Simulation summary

[r2SCAN] chalcopyrite ZnSnN2 [I-42d], +1% biaxial strain in the (001) plane, other dimensions held: lowest optical phonon at the zone centre (negative if imaginary) = 142.1 cm⁻¹
[r2SCAN] orthorhombic HgLuOS [Cmme]: lowest optical phonon at the zone centre (negative if imaginary) = -176.5 cm⁻¹
[HSE06] hexagonal BaSi2 [P6/mmm], +1% uniaxial strain along [11-20]: lowest optical phonon at the zone centre (negative if imaginary) = -116.8 cm⁻¹
[HSE06] monoclinic ZnKSO4F [C2/c]: lowest optical phonon at the zone centre (negative if imaginary) = -60.76 cm⁻¹